According to PET-MAD-S 1.6 (machine-learned potential), MoMgCaBaO₆ (F4̄3m) has a maximum phonon frequency at Γ (simulation cell) of 823.5 cm⁻¹.

According to PET-OMat-S+D3(BJ) (machine-learned potential), Ba₈As₄SeS (F4̄3m) has a maximum phonon frequency at Γ (simulation cell) of 162.0 cm⁻¹ and an E_mix (ref. Ba₄As₂S and Ba₄As₂Se, both Fd3̄m) of 0.825 meV/atom.